Calculated properties

A two-dimensional structure of Hf2TaS3Te3 (Cm) (1-layer-thick film) was studied in r2SCAN+D3(BJ), where its cleavage energy equals 0.34 J/m².